First-principles data

compound; functional; most stable charge with Fermi level in mid gap [e]
adsorbed oxygen atom on freestanding single-layer MoS2 (2H phase) under a biaxial tensile strain of 2%; rev-vdW-DF2; 0.00
phosphorus-for-selenium substitution paired with a neighbouring selenium vacancy within the same selenium sublayer of free-standing 1L 2H-WSe2; rev-vdW-DF2; -1